H_i point defect near the interface of a-SiO2 on a-InGaZnO4 (0.6 Å into the amorphous InGaZnO4 from interface 2, bonded to 1 O at charge +1, bonded to 1 O at charge -1) was studied in HSE06 hybrid DFT (remark: one site in one model; shallow levels aren't counted; its depth differs with its charge), where its Fermi-level-independent charge state in the band gap of amorphous InGaZnO4 equals 1 e.

V_O with 2 added F near the a-HfO2/a-InGaZnO4 interface (6.3 Å into the amorphous InGaZnO4 from interface 1) was studied in HISS (remark: one site in one model; shallow levels aren't counted), where its Fermi-level-independent charge state in the band gap of amorphous InGaZnO4 equals 0.00 e.

Within HSE06 hybrid DFT, Sn on Ga's site near the interface of amorphous Al2O3 on amorphous InGaZnO4 (0.6 Å into the amorphous InGaZnO4 from interface 1) (remark: one site in one model; shallow levels aren't counted) is found to have a Fermi-level-independent charge state in the band gap of amorphous InGaZnO4 of 1 e.